DFT results

HSE06 predicts that cubic KBaZrNbO₆ [F4̄3m, cubic] has a calculated band gap of 3.72 eV.
r2SCAN+rVV10 gives monoclinic Mg₃ZnIn₈S₁₆ [P2/m, monoclinic] an atomic volume of 21.9 Å3/atom.
HSE06 gives wurtzite ZnPo a calculated band gap of 0.54 eV.
r2SCAN+rVV10 gives trigonal KSr₂ZrCu₃Zn [P3m1, trigonal] a bulk elastic modulus of 25 GPa.